We ran DFT (r2SCAN) on Rh7 Si6 Zr4 (space group Im$\bar{3}$m) and found that its L* value is 76, its colour parameter a* is 1, its b* (CIELAB color) is -2 and its CIE 1976 a,b chroma is 2.
When Rh3B2 (space group R-3c) is calculated with DFT (r2SCAN), the L* value is 77, the colour parameter a* is 3, the b* (CIELAB color) is 18 and the CIE 1976 a,b chroma is 19.
We ran DFT (r2SCAN) on Ta2Ni2Pt (space group P4/mbm) and found that its L* value is 75, its colour parameter a* is 2, its b* (CIELAB color) is -5 and its CIE 1976 a,b chroma is 6.
We ran DFT (r2SCAN) on Al1 Pt1 Ta2 (space group P4mm) and found that its L* value is 82, its colour parameter a* is -2, its b* (CIELAB color) is 7 and its CIE 1976 a,b chroma is 7.
When SrCaPd2As2 (space group P-3m1) is calculated with DFT (r2SCAN), the L* value is 71, the colour parameter a* is -4, the b* (CIELAB color) is 5 and the CIE 1976 a,b chroma is 6.
We ran DFT (r2SCAN) on As1 P3 Sc4 (space group Cmmm) and found that its L* value is 70, its colour parameter a* is 0.00, its b* (CIELAB color) is 2 and its CIE 1976 a,b chroma is 2.
We ran DFT (r2SCAN) on Ir2 La2 Mg1 (space group C2/c) and found that its L* value is 75, its colour parameter a* is 4, its b* (CIELAB color) is -2 and its CIE 1976 a,b chroma is 4.
When Mg6 Ni16 Si7 (space group Fm$\bar{3}$m) is calculated with DFT (r2SCAN), the L* value is 81, the colour parameter a* is 1, the b* (CIELAB color) is 9 and the CIE 1976 a,b chroma is 9.
When Ni4Cu2Zn3 (space group C2/m) is calculated with DFT (r2SCAN), the L* value is 79, the colour parameter a* is 2, the b* (CIELAB color) is 4 and the CIE 1976 a,b chroma is 5.
When Pd4 Si1 Sn3 Sr2 (space group P$\bar{4}$m2) is calculated with DFT (r2SCAN), the L* value is 85, the colour parameter a* is -1, the b* (CIELAB color) is 16 and the CIE 1976 a,b chroma is 16.
When Al1 Ca1 Cu1 (space group P$\bar{6}$2m) is calculated with DFT (r2SCAN), the L* value is 82, the colour parameter a* is -9, the b* (CIELAB color) is 11 and the CIE 1976 a,b chroma is 14.
We ran DFT (r2SCAN) on B33 ZrAl and found that its L* value is 74, its colour parameter a* is 2, its b* (CIELAB color) is 2 and its CIE 1976 a,b chroma is 3.
When Al1 H1 Pu1 Si1 (space group P$\bar{6}$m2) is calculated with DFT (r2SCAN), the L* value is 73, the colour parameter a* is -2, the b* (CIELAB color) is -2 and the CIE 1976 a,b chroma is 3.
When Au1 Br1 Se2 (space group Cm) is calculated with r2SCAN+rVV10, the L* value is 75, the colour parameter a* is 1, the b* (CIELAB color) is 2 and the CIE 1976 a,b chroma is 2.
When Sc4Ru2RhIn (space group R-3m) is calculated with DFT (r2SCAN), the L* value is 72, the colour parameter a* is 4, the b* (CIELAB color) is 6 and the CIE 1976 a,b chroma is 7.
When Cu1 Pd9 Ti2 (space group P4/mmm) is calculated with DFT (r2SCAN), the L* value is 84, the colour parameter a* is 1, the b* (CIELAB color) is 0.00 and the CIE 1976 a,b chroma is 1.